Computed values

ordered Ge0.25Si0.75O2 (R3m, #160) by DFT-PBE (remark: doubtful: it includes the strain energy of another functional's geometry) → formation energy per atom -2.43 eV per atom
C3 Ge2 Si5 (I-4m2, #119) by DFT (LDA) (remark: doubtful: it includes the strain energy of another functional's geometry) → formation energy per atom 0.21 eV per atom
In1 Ru2 Ti1 (P4/mmm, #123) by DFT-PBE (remark: doubtful: it includes the strain energy of another functional's geometry) → formation energy per atom -0.33 eV per atom
Pb2SnZn2S5 (R3m) by DFT-PBEsol → formation energy per atom -0.48 eV per atom
I3 Rb1 Sr1 (Pnma, #62) by PET-OMAD-S+D3(BJ) (machine-learned potential) (remark: doubtful: it relaxed to a cell whose proportions differ from the given one's by over 8%) → formation energy per atom -1.98 eV per atom
In1 N3 Sc2 (C2/m, #12) by DFT (LDA) (remark: doubtful: it includes the strain energy of another functional's geometry) → formation energy per atom -1.51 eV per atom
SrSnTi2O6 (P4mm) by DFT-PBEsol → formation energy per atom -2.81 eV per atom
ordered SnS0.5Se0.5 (P21/c, #14) by revPBE+SOC (remark: doubtful: it includes the strain energy of another functional's geometry) → formation energy per atom -0.34 eV per atom